r²SCAN gives ordered Na1.5Li0.5BF5 in #12 a m_e* of 0.65 m_e.